First-principles data

[PBEsol] Ti2Ge3Si in Pmma: lowest principal resistivity ρ_min at room temperature (phonon scattering only) = 16.27 μΩ-cm, ρ_max/ρ_min over crystal directions = 3.01, electron-phonon resistivity at 77 K in the Ziman approximation = 2.01 μΩ-cm, phonon-limited (1/ρ)(dρ/dT) at room temperature = 0.400 % per K, electron mean free time in the Drude model at room temperature = 25.2 fs, Drude plasma frequency ω_p from PBEsol = 3.02 eV
[r2SCAN] Cu2Ag3 in P4/nmm: lowest principal resistivity ρ_min at room temperature (phonon scattering only) = 2.73 μΩ-cm
[PBEsol] monoclinic Sc5AsSe5 in C2/m: lowest principal resistivity ρ_min at room temperature (phonon scattering only) = 23.09 μΩ-cm, ρ_max/ρ_min over crystal directions = 1.40, electron-phonon resistivity at 77 K in the Ziman approximation = 3.20 μΩ-cm, phonon-limited (1/ρ)(dρ/dT) at room temperature = 0.377 % per K, electron mean free time in the Drude model at room temperature = 14.6 fs, Drude plasma frequency ω_p from PBEsol = 3.59 eV
[r2SCAN] tetragonal VRu4Ga3 intermetallic in I4/mmm: lowest principal resistivity ρ_min at room temperature (phonon scattering only) = 17.87 μΩ-cm
[PBEsol] orthorhombic zirconium aluminum nitride (Zr4AlN2) in Cmcm: lowest principal resistivity ρ_min at room temperature (phonon scattering only) = 18.39 μΩ-cm, ρ_max/ρ_min over crystal directions = 4.56, electron-phonon resistivity at 77 K in the Ziman approximation = 3.94 μΩ-cm, phonon-limited (1/ρ)(dρ/dT) at room temperature = 0.409 % per K, electron mean free time in the Drude model at room temperature = 13.2 fs, Drude plasma frequency ω_p from PBEsol = 3.22 eV
[r2SCAN] tetragonal Y4GeS3 in I4/mmm: lowest principal resistivity ρ_min at room temperature (phonon scattering only) = 20.37 μΩ-cm
[r2SCAN] BaCuSi in P213: lowest principal resistivity ρ_min at room temperature (phonon scattering only) = 95.93 μΩ-cm